Calculated properties

## Ni-site Ga in amorphous Ni₆₀Nb₄₀, mean across local environments, one per site
DFT-r2SCAN results
remark: not checked against measurements; a learned potential made the glass; only 2 sites gave a value; sites were chosen for an easy hop of the host's atom
binding energy of the solute–V_Ni pair at neighbouring sites (positive = bound): 0.14 eV
migration energy for exchange with a neighbouring Ni vacancy: 0.13 eV

## originally adsorbate-free amorphous HfO₂ following an uptake of 5.0 HBr per nm², cell area 1.20 nm²
r²SCAN+rVV10 results
remark: a rebuilt layer, which a real surface needn't reach; from a provisional projection; one patch of a glass that a learned potential made
mean ICOHP in the starting surface of the oxygen–hafnium back bonds that remain intact, surface O subsequently bonded to 1 added H: -5.34 eV
mean ICOHP per intact O–Hf back bond in the modified surface, surface O carrying 1 added H: -3.51 eV

## (111)-oriented copper with 9.1 × 10¹⁴ hydrogen atoms/cm² added to its bare surface, recoil ejection of Cu from the surface, Cu kicked along the outward surface normal with 5.27 eV, bonded by 9 Cu-Cu and 2 Cu-H bonds, 0.93 Å beneath the topmost atom, 0.66 nm² supercell, T = 0 K, single trajectory
r²SCAN molecular dynamics results
normal component of the Cu kinetic energy after 13.99 fs: 4.95 eV
normal component of the Cu kinetic energy after 27.19 fs: 4.55 eV
normal component of the Cu kinetic energy after 40.39 fs: 3.89 eV
normal component of the Cu kinetic energy after 55.79 fs: 2.94 eV
normal component of the Cu kinetic energy after 73.39 fs: 2.01 eV
normal component of the Cu kinetic energy after 97.59 fs: 1.02 eV

## a-InGaZnO₄ with 6.9 surface OH sites per nm², band of the antisymmetric W-F stretch of F bonded to W (one mode per cell) at the reacting site before the step O-H* + O-WF5* → (O)2WF4* + HF (earlier: WF6 binds at O-H and loses F as HF), simulation cell of 1.2 nm²
r²SCAN+rVV10 results
remark: not checked against measurements; one small patch, and a learned potential made the glass
infrared intensity per cell for polarization perpendicular to the surface: 6.6 km/mol

## OH-terminated α-cristobalite SiO₂(101) with 4.9 single Si-OH groups per nm², band of the O-H stretch of OH bonded to Si (2 modes per cell) at the reacting site after the step O-HfBr3* + H2O → O-HfBr2(OH)* + HBr (earlier: HfBr4 binds at O-H and loses Br as HBr), simulation cell of 1.6 nm²
r²SCAN+rVV10 results
remark: not checked against measurements; the product may have lower forms
infrared intensity per cell for polarization perpendicular to the surface: 17 km/mol

## C on N's site with added H near the interface of Al2O3 on GaN(0001), 4.1 Å into the GaN from interface 1, the Ga face, (0001), of GaN against Al2O3
HISS results
remark: one site in one model; not checked against measurements
passivation reaction energy relative to H₂ molecules, with the Fermi level at GaN midgap (negative if exothermic): -0.23 eV

## amorphous In-Zn oxide (In:Zn = 1:5), O atom (neighbours Zn at 2.11 Å (which has 5 O), In at 2.15 Å (5 O), In at 2.19 Å (6 O), In at 2.25 Å (6 O)), defect-free, quenched sample 1, rearranged to a lower form, 1 eV broadening, energy scale calibrated to ZnO's measured peak
LAK with a full core hole on r²SCAN geometries results
remark: not checked against measurements; a learned potential made the glass
O K-edge absorption cross section at the 1st of 3 peaks: 1.03 Mb
σ_abs at O K-edge peak 2 of 3: 0.78 Mb
O K-edge XAS peak height (absolute cross section, 3rd of 3 peaks): 0.52 Mb

## ordered Hf₀.₅Zr₀.₅O₂ (Pc, monoclinic), substitutional carbon impurity at the oxygen site next to a substitutional yttrium impurity at the hafnium site, polar orthorhombic, layer-by-layer Hf/Zr ordering on (001), defect charge +1, O site (nearest neighbors: 2 Zr at 2.04–2.16 Å, 1 Hf at 2.13 Å)
DFT-r2SCAN results
Bader charge on a single Hf atom at 3.7 Å from the defect centre: 2.66 e
Bader charge on a single O atom at 3.9 Å from the defect centre: -1.33 e
Bader charge on a single O atom at 4.0 Å from the defect centre: -1.34 e
Bader charge on a single Hf atom at 4.6 Å from the defect centre: 2.66 e

## monoclinic Hf₀.₂₅Zr₀.₇₅O₂, space group P21/c, with Ti substituted on 6.25% of the cation sublattice, stress-free, Zr₂₃Hf₇Ti₂O₆₄ SQS supercell, one configuration
DFT-r2SCAN results
remark: not checked against measurements
E − E_Pca2_1: -54.9 meV per formula unit

## LaF3(0001), ligand transfer F* + SiHCl(CH3)2 → Cl* + SiHF(CH3)2, which hands Cl to a top La atom (originally bonded to 9 F), 1.33 nm² cell
HSE06-D3(BJ)//r²SCAN+rVV10 results
remark: not checked against measurements
E(most strongly bound state found) − E(separated reactants): -1.42 eV
energy of the separated products relative to the most strongly bound state found: 0.82 eV

## gas-phase protolysis W((CH3)3CN)2(N(CH3)2)2 + CH3OH → W((CH3)3CN)2(N(CH3)2)(CH3O) + HN(CH3)2
PBE0-D3(BJ)//ωB97X-D3(BJ) results
remark: the same calculation in ωB97M-V missed its lab check on activation energies
enthalpy of the singlet transition state relative to the separated reactants at 298 K: 1.8 kJ mol⁻¹

## clean Co(0001) surface, C atom (in CO; bonded to O, and to 3 Co of the surface) of the adsorbed product of the step Mo(CO)6 → Mo(CO)5* + CO*, coverage 1.19 × 10¹⁴ cm⁻²
RPBE ΔSCF on r²SCAN+rVV10 geometries results
remark: not checked against measurements; the product may have lower forms
C 1s core-level shift (work function of the adsorbate-free surface added) with respect to C bound to O and Mo in gaseous molybdenum hexacarbonyl: -3.15 eV

## individual Pt atom on an uncovered RuO₂(110) substrate
RPBE results
remark: the same calculation in r2SCAN+rVV10 missed its lab check on barriers; the slab's magnetism may be an artefact
lowest hopping diffusion barrier: 0.733 eV
hopping diffusion barrier along the second easiest direction: 0.972 eV

## a-InGaZnO (In:Ga:Zn = 2:3:1), In atom (bonded to 6 O; 3.94 Å from the defect) at an O vacancy (charge +2; the missing O was bonded to 2 In, 1 Ga and 1 Zn; nearest metals In at 2.3 Å, In at 2.6 Å, Zn at 2.7 Å, Ga at 2.7 Å and In at 3.4 Å)
LAK on r²SCAN geometries results
remark: such values missed their lab check, which had only other elements; a learned potential made the glass
¹¹⁵In quadrupolar coupling constant C_Q: 258 MHz

## gas-phase oxidative addition of CH₄ to CuI to form CuH(CH₃)I
r²SCAN-D4//ωB97X-D3(BJ) results
remark: the same calculation in ωB97M-V missed its lab check on transition metals' reaction enthalpies; a species has a lower, rearranged form; a species is a high-lying triplet, not what would really form
Δ_rH(298 K): 183.4 kJ mol⁻¹

## BP (F-43m) with Ge on 3.12% of the B sites (1.3×10²¹ cm⁻³), periodic array of neutral dopants, at the undoped r2SCAN lattice, no spin-orbit coupling
DFT-r2SCAN results
remark: not checked against measurements
doping-induced valence band edge shift (aligned at the host cores): -0.033 eV
unfolded spectral weight of the valence band maximum: 99 %
Ge character of the VBM: 1.9 %
CBM energy of the doped crystal relative to the pristine CBM, after alignment at the host cores: -0.123 eV
Bloch spectral weight of the CB edge: 97 %
Ge contribution to the conduction band minimum: 4.4 %

## Si dangling bond (backed by two C and one O) with added H near the interface of SiO2 on 3C-SiC(001), 0.8 Å into the 3C-SiC from interface 2
HISS results
remark: one site in one model; a lower structure may be missing; the same calculation in HSE06 missed its lab check
passivation reaction energy (negative if exothermic) exchanging atoms with H2 molecules (Fermi level at mid-gap of 3C-SiC): -0.50 eV

## pristine tetragonal SrTiO₃(001) with TiO₂ termination, etch step PF3(g) → F (on 1 Ti) + PF2 (on 1 O and 1 Ti) (PF3 breaking its P-F bond), cell area 1.21 nm²
RPBE//r²SCAN+rVV10 results
remark: not checked against measurements
initial-state adsorption energy E_ads (negative values indicate binding): 0.28 eV
E(product) − E(separated reactants): -1.06 eV

## Rh (Fm3̄m, cubic), brittle cleavage along a (111) sheet of Nb solutes occupying Rh lattice sites, Γ_Nb = 4.0 nm⁻² (1 per 4 primitive 2D cells), cell charge q = 0, cleaved between atomic planes spaced by 2.19 Å
DFT-r2SCAN results
remark: r2SCAN probably overstates the clean faces' magnetism
normal traction T_n at rigid opening δ = 2.2 Å: 5.56 GPa

## gaseous TeH(OEt), name: ethoxohydridotellurium
G0W0@ωB97X-D3(BJ)//ωB97X-D3(BJ) results
binding energy of occupied level 1 counted down from the HOMO, degenerate levels counted once: 8.4 eV

## free-standing single-layer hexagonal BN, one impact of a neutral 25 eV F atom, incident along the normal, aimed at a point 0.1 Å from the highest B atom, on a line that passes 0.10 Å from B at the top and 1.38 Å from N at the top, slab at 0 K, at the moment of the greatest force on the projectile
DFT-r2SCAN results
remark: not checked against measurements; one trajectory, not a mean
potential energy V (zero for the slab at rest with the projectile far away): 14.06 eV

## a-In-Zn-O (cation ratio In:Zn = 5:1), O atom (bonded to 4 In; 3.91 Å from the defect) at an O vacancy (charge +2; the missing O was bonded to 3 In and 1 Zn; nearest metals Zn at 2.1 Å, In at 2.4 Å, In at 2.5 Å, In at 2.6 Å and In at 3.1 Å)
LAK on r²SCAN geometries results
remark: such values missed their lab check; a learned potential made the glass; the sign means little, as η is near 1
C_Q(¹⁷O): -1.09 MHz

## aqueous Sn-O scission with H₃PO₄ as the etching species (Sn(OH)₃-OSn(OH)₃ cluster for SnO₂), 2 additional explicit waters, etchant concentration 1 mol L⁻¹, via initial coordination of the entering ligand to the metal, not the lowest route located
PBE0-D3(BJ)/SMD//B3LYP-D4 results
remark: this method missed its lab check; the metal has fewer neighbors than in many solids, so may react far more easily than its film; the metal may hold too few waters; ωB97M-V's barriers on metals are below measured ones; forms with a further bridge, which can be much lower, were left out
maximum Gibbs energy rise from the reactants or any minimum to a later transition state at 25 °C: 50.1 kJ mol⁻¹

## Si, substitutional bismuth next to an interstitial carbon atom, M_tot = 0 μ_B at q = +1, M_tot = 1 μ_B at q = 0, metastable state at q = 0
DFT-HSE06 results
remark: such energies were too low in their lab check
vertical photoluminescence energy for electron capture at charge +1: 0.38 eV
vertical photoionisation energy for electron release from charge state 0: 0.63 eV
E_em for hole capture at q = 0 (vertical, if radiative): 0.51 eV
vertical photoionisation energy for hole release from charge state +1: 0.76 eV

## a Ga vacancy near the interface of pseudomorphic Al0.5Ga0.5N on GaN(0001), 3.6 Å into the GaN from interface 1, the Ga face, (0001), of GaN against Al0.5Ga0.5N, at a site bonded to 4 N
DFT-r2SCAN results
remark: one site in one model; the same calculation in HSE06 missed its lab check
E_t − E_v (0/-1), GaN: 0.93 eV
E_t − E_v (-1/-2), GaN: 1.33 eV
E_t − E_v (-2/-3), GaN: 1.74 eV

## individual Na atom on the (100) surface of Au
r²SCAN+rVV10 results
energy change for site exchange with a surface atom: 0.574 eV

## an extra La atom in amorphous Zr41Si11N48, relaxed from the largest voids, mean over sites
PBEsol on r²SCAN geometries results
remark: not checked against measurements; a learned potential made the glass; an estimate, as the glass settled further at some sites
solution energy with bulk lanthanum as the reference state: -1.07 eV

## the gas-phase ligand exchange Si(CH3)2(OCH3)2 + Al(CH3)3 → Si(CH3)3(OCH3) + Al(CH3O)(CH3)2
transition-state theory with Eckart tunneling on r²SCAN-D4//ωB97X-D3(BJ) results
remark: not checked against measurements
log10 of the bimolecular rate constant in cm³/(molecule·s) at 100 °C (high-pressure limit): -22.1
log10 of the bimolecular rate constant in cm³/(molecule·s) at 200 °C (high-pressure limit): -20.9
log10 of the bimolecular rate constant in cm³/(molecule·s) at 300 °C (high-pressure limit): -20.1
log10 of the bimolecular rate constant in cm³/(molecule·s) at 400 °C (high-pressure limit): -19.5

## Ti(CH₃)Cl₃ on Si/Ti-terminated Ti₅Si₃(0001)
detailed balance with unit sticking on r²SCAN+rVV10//rev-vdW-DF2 results
remark: the same calculation in rev-vdW-DF2 missed its lab check on binding energies; run without spin, with rev-vdW-DF2's change with spin added; the program warned about an electronic state; some starts fell apart, so it may be short-lived
log10 of the thermal desorption rate constant k_des in s⁻¹ at 200 °C: -12.7
log10 of the thermal desorption rate constant k_des in s⁻¹ at 300 °C: -7.4
log10 of the thermal desorption rate constant k_des in s⁻¹ at 400 °C: -3.6

## beta-Ga₂O₃ (C2/m, monoclinic), substitutional calcium impurity at the gallium site next to a substitutional nitrogen impurity at the oxygen site, q = +3, 6-coordinate Ga and 3-coordinate O sites, point group C1
HSE06 at r²SCAN's lattice results
interatomic distance d_N–O from the defect N, averaged over 2 adjacent O atoms: 1.340 Å

## excess oxygen atom in a-ZrB₂, no ZPVE, mean of per-cell values
RPBE on rescaled r²SCAN geometries results
remark: not checked against measurements; a most stable site has a host atom moved to another place, and a lower one may have been missed; a cell of the glass isn't fully settled; the settled glass's own saddles weren't calculated, which makes the barrier unsure; for H in metallic glasses such barriers are mostly above the measured ones; a learned potential made the glass
diffusion energy barrier: 2.56 eV

## a-In-Ga-O (cation ratio In:Ga = 1:2), Ga atom (bonded to 4 O; 3.08 Å from the defect) at interstitial H (charge +1; as a hydroxyl; nearest metals Ga at 2.4 Å, In at 2.6 Å, In at 2.7 Å, In at 3.0 Å and Ga at 3.1 Å)
LAK on r²SCAN geometries results
remark: such values missed their lab check; a learned potential made the glass
⁷¹Ga QCC (C_Q): 11.1 MHz